Computed values

ωB97X-D3(BJ) run on pre-reaction adduct for gas-phase formation of MoO2Br and SiBr(OSiH3)3 from MoO2Br2 and Si(OSiH3)3, doublet; second reactant: a molecular model of an E′ centre, which is a threefold Si with an unpaired electron; surface modeled: silica finished: scissile Mo–Br bond distance = 2.41 Å, Mayer bond order of the Mo–Br bond broken in the reaction = 1.05, Si–Br separation for the bond created by the reaction = 4.09 Å, bond order (Mayer) of the Si–Br bond formed on going from reactants to products = 0.00